| crystal | system | theory | remark | thermodynamic energy threshold E_thr at 0 K [eV] |
|---|---|---|---|---|
| dipolar dissociation (DD) channel e⁻ + ZrCl4(PH3) → Cl⁻ + [ZrCl3(PH3)]⁺ + e⁻ (gas phase) | - | PBE0-D3(BJ)//ωB97X-D3(BJ) | not checked against measurements | 7.57 |
| ionizing electron–molecule collision e + Ga(OSiH3) → SiH3O + Ga⁺ + 2e in the gas phase | - | ωB97M-V//ωB97X-D3(BJ) | not checked against measurements | 10.90 |
| electron ionization of gaseous RhCl(NH2) with neutral loss of RhCl to leave NH2⁺ and 2 free electrons | - | PBE0-D3(BJ)//ωB97X-D3(BJ) | not checked against measurements; a ground state's spin is unsure | 13.52 |
| dipolar dissociation (DD) channel e⁻ + SiHCl2Br → Cl⁻ + [SiHClBr]⁺ + e⁻ (gas phase) | - | r2SCAN-D4//ωB97X-D3(BJ) | not checked against measurements | 8.81 |
| the gas-phase dissociative ionization e⁻ + SiCl2(OMe) → SiCl(OMe)⁺ + Cl + 2 e⁻ | - | CCSD(T)//ωB97X-D3(BJ) | not checked against measurements | 11.79 |
| the gas-phase ion-pair formation e⁻ + Ni(C2Me2)(CO)2 → Ni(C2Me2)(CO)⁻ + CO⁺ + e⁻ | C2Me2: 2-butyne | B2GP-PLYP-D3(BJ)//ωB97X-D3(BJ) | not checked against measurements; the double hybrid and the other functionals disagree; spin-contaminated | 16.34 |
| gas-phase dissociative ionization e⁻ + OMCTS → C8H23O4Si4 (SMILES [CH2][Si]1(C)O[Si](C)(C)O[Si](C)(C)O[Si](C)(C)O1) + H⁺ + 2 e⁻ | parent molecule: octamethylcyclotetrasiloxane | B2GP-PLYP-D3(BJ)//ωB97X-D3(BJ) | not checked against measurements | 17.82 |
| gas-phase dissociative ionization e⁻ + TeCl(NHMe) → Te(NHMe)⁺ + Cl + 2 e⁻ | - | B2GP-PLYP-D3(BJ)//ωB97X-D3(BJ) | not checked against measurements; a ground state's spin is unsure | 10.41 |